Calculated properties

Within r2SCAN, MgAg6In [No. 123] is found to have a ⟨q_Bader⟩(Mg) of 1.56 e, a ⟨q_Bader⟩(Ag) of -0.33 e and a ⟨q_Bader⟩(In) of 0.43 e.
Ba2IrInN [No. 123] was studied in r2SCAN+rVV10, where its ⟨q_Bader⟩(Ba) equals 1.18 e, its ⟨q_Bader⟩(Ir) equals -0.27 e, its ⟨q_Bader⟩(In) equals -0.84 e and its ⟨q_Bader⟩(N) equals -1.24 e.
Within r2SCAN, GaSn2Ge [No. 122] is found to have a ⟨q_Bader⟩(Ga) of 0.00 e, a ⟨q_Bader⟩(Sn) of 0.18 e and a ⟨q_Bader⟩(Ge) of -0.35 e.
Tl2SnAs2Se6 [P-3] was studied in r2SCAN+rVV10, where its ⟨q_Bader⟩(Tl) equals 0.59 e, its ⟨q_Bader⟩(Sn) equals 1.35 e, its ⟨q_Bader⟩(As) equals 0.50 e and its ⟨q_Bader⟩(Se) equals -0.59 e.
Within r2SCAN, BaSn2F6 [C2/c] is found to have a ⟨q_Bader⟩(Ba) of 1.76 e, a ⟨q_Bader⟩(Sn) of 1.55 e and a ⟨q_Bader⟩(F) of -0.81 e.
Within r2SCAN, Pr4O4(PO4)Cl [Pmn21] is found to have a ⟨q_Bader⟩(Pr) of 2.22 e, a ⟨q_Bader⟩(P) of 3.86 e, a ⟨q_Bader⟩(O) of -1.49 e and a ⟨q_Bader⟩(Cl) of -0.82 e.
CaIr2Al10 [No. 63] was studied in r2SCAN, where its ⟨q_Bader⟩(Ca) equals 1.32 e, its ⟨q_Bader⟩(Ir) equals -5.72 e and its ⟨q_Bader⟩(Al) equals 1.01 e.
Within r2SCAN, Tl2Mg(SeO3)2 [No. 166] is found to have a ⟨q_Bader⟩(Tl) of 0.79 e, a ⟨q_Bader⟩(Mg) of 1.77 e, a ⟨q_Bader⟩(Se) of 1.99 e and a ⟨q_Bader⟩(O) of -1.22 e.
BaSr4Zn5 [No. 123] was studied in r2SCAN, where its ⟨q_Bader⟩(Ba) equals 1.02 e, its ⟨q_Bader⟩(Sr) equals 1.23 e and its ⟨q_Bader⟩(Zn) equals -1.19 e.
Within r2SCAN+rVV10, K2CePaSe4 [No. 10] is found to have a ⟨q_Bader⟩(K) of 0.79 e, a ⟨q_Bader⟩(Ce) of 1.75 e, a ⟨q_Bader⟩(Pa) of 1.95 e and a ⟨q_Bader⟩(Se) of -1.32 e.
Within r2SCAN+rVV10, GdBiO2Br2 [No. 99] is found to have a ⟨q_Bader⟩(Gd) of 2.12 e, a ⟨q_Bader⟩(Bi) of 1.88 e, a ⟨q_Bader⟩(O) of -1.30 e and a ⟨q_Bader⟩(Br) of -0.70 e.
Ca2Ni4ZnSn3 [No. 115] was studied in r2SCAN, where its ⟨q_Bader⟩(Ca) equals 1.42 e, its ⟨q_Bader⟩(Ni) equals -0.58 e, its ⟨q_Bader⟩(Zn) equals 0.01 e and its ⟨q_Bader⟩(Sn) equals -0.18 e.
Within r2SCAN, TaMnSi [No. 189] is found to have a ⟨q_Bader⟩(Ta) of 1.05 e, a ⟨q_Bader⟩(Mn) of 0.13 e and a ⟨q_Bader⟩(Si) of -1.18 e.
MnScInF6 [P312] was studied in r2SCAN+U, where its ⟨q_Bader⟩(Mn) equals 1.65 e, its ⟨q_Bader⟩(Sc) equals 2.24 e, its ⟨q_Bader⟩(In) equals 0.98 e and its ⟨q_Bader⟩(F) equals -0.81 e.
Within r2SCAN, Cs3Hg2F9 [No. 164] is found to have a ⟨q_Bader⟩(Cs) of 0.93 e, a ⟨q_Bader⟩(Hg) of 1.54 e and a ⟨q_Bader⟩(F) of -0.65 e.
Within r2SCAN, Mo3Rh6Pt [No. 11] is found to have a ⟨q_Bader⟩(Mo) of 0.86 e, a ⟨q_Bader⟩(Rh) of -0.35 e and a ⟨q_Bader⟩(Pt) of -0.46 e.
Cs2Mg2InCl7 [No. 139] was studied in r2SCAN+rVV10, where its ⟨q_Bader⟩(Cs) equals 0.86 e, its ⟨q_Bader⟩(Mg) equals 1.75 e, its ⟨q_Bader⟩(In) equals 0.84 e and its ⟨q_Bader⟩(Cl) equals -0.87 e.
Within r2SCAN, CaTi(SO4)3 [No. 161] is found to have a ⟨q_Bader⟩(Ca) of 1.71 e, a ⟨q_Bader⟩(Ti) of 2.45 e, a ⟨q_Bader⟩(S) of 4.13 e and a ⟨q_Bader⟩(O) of -1.38 e.
Within r2SCAN, MnNi12Ga3 [No. 123] is found to have a ⟨q_Bader⟩(Mn) of 0.69 e, a ⟨q_Bader⟩(Ni) of -0.17 e and a ⟨q_Bader⟩(Ga) of 0.45 e.
Within r2SCAN, In5GaF8 [No. 82] is found to have a ⟨q_Bader⟩(In) of 0.88 e, a ⟨q_Bader⟩(Ga) of 2.11 e and a ⟨q_Bader⟩(F) of -0.81 e.
CaSnF4 [No. 123] was studied in r2SCAN, where its ⟨q_Bader⟩(Ca) equals 1.71 e, its ⟨q_Bader⟩(Sn) equals 1.67 e and its ⟨q_Bader⟩(F) equals -0.84 e.
Within r2SCAN+rVV10, C16H8N2 [No. 2] is found to have a ⟨q_Bader⟩(C) of 0.12 e, a ⟨q_Bader⟩(H) of 0.08 e and a ⟨q_Bader⟩(N) of -1.27 e.
Within r2SCAN+rVV10, K8At3Br4 [No. 12] is found to have a ⟨q_Bader⟩(K) of 0.81 e, a ⟨q_Bader⟩(At) of -0.82 e and a ⟨q_Bader⟩(Br) of -0.88 e.
KCdNpBr6 [No. 163] was studied in r2SCAN+U, where its ⟨q_Bader⟩(K) equals 0.87 e, its ⟨q_Bader⟩(Cd) equals 1.11 e, its ⟨q_Bader⟩(Np) equals 2.01 e and its ⟨q_Bader⟩(Br) equals -0.67 e.
RaSi7N10 [Pc] was studied in r2SCAN, where its ⟨q_Bader⟩(Ra) equals 1.63 e, its ⟨q_Bader⟩(Si) equals 3.20 e and its ⟨q_Bader⟩(N) equals -2.40 e.
Within r2SCAN, YHg2 [No. 191] is found to have a ⟨q_Bader⟩(Y) of 1.66 e and a ⟨q_Bader⟩(Hg) of -0.83 e.
Y2Ni4AuAs3 [No. 115] was studied in r2SCAN, where its ⟨q_Bader⟩(Y) equals 1.78 e, its ⟨q_Bader⟩(Ni) equals -0.19 e, its ⟨q_Bader⟩(Au) equals -0.75 e and its ⟨q_Bader⟩(As) equals -0.69 e.
Ca3PdIn3Sn2 [P-62m] was studied in r2SCAN, where its ⟨q_Bader⟩(Ca) equals 1.37 e, its ⟨q_Bader⟩(Pd) equals -1.15 e, its ⟨q_Bader⟩(In) equals -0.10 e and its ⟨q_Bader⟩(Sn) equals -1.32 e.
Within r2SCAN, CuScW2O8 [No. 15] is found to have a ⟨q_Bader⟩(Cu) of 0.99 e, a ⟨q_Bader⟩(Sc) of 2.17 e, a ⟨q_Bader⟩(W) of 3.06 e and a ⟨q_Bader⟩(O) of -1.16 e.
Ca3Fe2N4 [No. 44] was studied in r2SCAN, where its ⟨q_Bader⟩(Ca) equals 1.49 e, its ⟨q_Bader⟩(Fe) equals 0.81 e and its ⟨q_Bader⟩(N) equals -1.52 e.
FeCrGeSe4 [No. 91] was studied in r2SCAN, where its ⟨q_Bader⟩(Fe) equals 0.94 e, its ⟨q_Bader⟩(Cr) equals 1.26 e, its ⟨q_Bader⟩(Ge) equals 0.90 e and its ⟨q_Bader⟩(Se) equals -0.77 e.
Within r2SCAN+rVV10, Sr3Y3MgSe8 [No. 166] is found to have a ⟨q_Bader⟩(Sr) of 1.46 e, a ⟨q_Bader⟩(Y) of 1.91 e, a ⟨q_Bader⟩(Mg) of 1.69 e and a ⟨q_Bader⟩(Se) of -1.48 e.